Computed values

At the r²SCAN+rVV10, against HSE06's band edges level, interstitial O in SbAs3Te6 (P21/m) shows an acceptor ionization energy of 0.29 eV and a depth of the deepest CTL from the closest band edge of 0.29 eV.